crystal, functional, remark, thermal conductivity at 300 K from Allen-Feldman theory [W/m·K], thermal diffusivity coefficient at 300 K [mm²/s]
amorphous Si3C (ρ = 2.384 g/cm³), r2SCAN+rVV10, a learned potential made the glass; this method failed its lab check; its conductivities tend to be low, 0.753, 0.424
amorphous Si–Se (5 at.% Si and 95 at.% Se), r2SCAN+rVV10, a learned potential made the glass; this method failed its lab check; its conductivities tend to be low, 0.131, 0.104
"amorphous Sn–Ge–Se (12 at.% Sn, 21 at.% Ge and 67 at.% Se)", r2SCAN+rVV10, a learned potential made the glass; this method failed its lab check; its conductivities tend to be low, 0.147, 0.114
amorphous zinc tellurium oxide (Zn/(Zn+Te) = 0.19), r2SCAN+rVV10, a learned potential made the glass; this method failed its lab check; its conductivities tend to be low, 0.510, 0.241
amorphous TaTiBiTeOx (Ta:Ti:Bi:Te = 31:31:17:21), r2SCAN+rVV10, a learned potential made the glass; this method failed its lab check; its conductivities tend to be low, 0.658, 0.294
amorphous Hf50W27Ba23 oxide, r2SCAN+rVV10, a learned potential made the glass; this method failed its lab check; its conductivities tend to be low, 0.514, 0.246
"amorphous Ge–As–Se (19 at.% Ge, 17 at.% As and 64 at.% Se)", r2SCAN+rVV10, a learned potential made the glass; this method failed its lab check; its conductivities tend to be low, 0.137, 0.108
amorphous Sn-In-Zn-O (cation ratio Sn:In:Zn = 67:24:9), r2SCAN+rVV10, a learned potential made the glass; this method failed its lab check; its conductivities tend to be low, 0.796, 0.320